Simulation summary

Cu2O (cuprous oxide) (No. 224), Zn_Cu–V_O, charge +1, atom: Cu with 1 O at 1.93 Å, 2 Cu at 2.42 to 2.43 Å and 1 Zn at 2.48 Å, 1.5 Å from the defect; r²SCAN ΔSCF (remark: such values missed their lab check, which had only other elements); core-level Cu 2p binding-energy shift (relative to the perfect crystal) 0.76 eV; initial-state part of the Cu 2p shift (relative to the perfect crystal) 0.81 eV; final-state (screening) part of the Cu 2p shift (relative to the perfect crystal) -0.05 eV